First-principles data

Within revTPSS, Mg4AlGaO7 [P63/mmc] is found to have a calculated energy gap of 3.05 eV.
Within SG4, Mg6Si2NF [Fm-3m, #225] (-1.6% biaxial strain in the (111) plane) is found to have a volume of 15.1 Å³/atom.
Within r2SCAN, the potassium silver gold sulfide K2AgAuS2 [P-6m2, #187] is found to have a volume of 24.8 Å³/atom.
Within MACE-MPA-0 (machine-learned potential), the barium nickel copper arsenide Ba2NiCuAs2 [P-6m2, #187] is found to have an elastic modulus C44 of 32.74 GPa, a Poisson's ratio νH in the Hill approximation of 0.230, a speed of sound (longitudinal, polycrystalline) of 4.008 km s⁻¹, a polycrystalline shear wave velocity of 2.373 km s⁻¹ and a Debye temperature ΘD from the average sound velocity of 268.0 K.